DFT results

Q: What does HSE06 give for Hg1 Mg1 Te2 (R3m)?
A: The computed band gap is 1.0 eV.

Q: What does r²SCAN give for Tb5GeTe5 (C2/m) (remark: 4f levels left out)?
A: The computed band gap is 0.0 eV.

Q: What does GW (G0W0 from r2SCAN) give for Dy6 In1 O36 Pr17 (P1) (remark: 4f levels left out)?
A: The computed band gap is 5.4 eV.

Q: What does HSE06 give for In1 Na1 Se2 (R-3m)?
A: The computed band gap is 1.8 eV.

Experiment gives CaCl2 (Pnnm) a band gap of 10.5 eV (single crystal, XPS and quantum yield).
Q: What does DD-RSH-CAM give for SrI2-type calcium dichloride?
A: The computed band gap is 8.9 eV.

Task: estimate the HSE06 result for Pd4SiSb (Pnma).
Answer: computed band gap 0.0 eV

Task: estimate the HSE06 result for Al1 Cl6 I3 (C2/c).
Answer: computed band gap 2.6 eV

Task: estimate the HSE06 result for As2 Ba1 (Pc).
Answer: computed band gap 0.9 eV

Q: What does HSE06 give for Br3 I1 Nb1 (Immm)?
A: The computed band gap is 1.7 eV.

Task: estimate the r²SCAN result for Fe9 Ta2 Tm1 (R-3m) (remark: 4f levels left out).
Answer: computed band gap 0.0 eV

Q: What does HSE06 give for Cd1 Mg1 P4 Si2 (I-4)?
A: The computed band gap is 2.1 eV.

Q: What does HSEsol give for Ag8 Al7 Mn1 Te16 (I-4)?
A: The computed band gap is 0.0 eV.

Q: What does an optimally tuned hybrid with spin-orbit coupling give for Mg3WO6 (P21/c)?
A: The computed band gap is 5.4 eV.

Task: estimate the DD-r2SCANH with spin-orbit coupling result for Cu1 In1 S5 Zn3 (C2221).
Answer: computed band gap 2.3 eV

Task: estimate the vdW-DF3-opt2 result for H1 Lu1 S2 (Cmc21).
Answer: computed band gap 1.9 eV

Task: estimate the HSE06+D3 result for Cd3 Te4 Zn1 (I-42m).
Answer: computed band gap 1.8 eV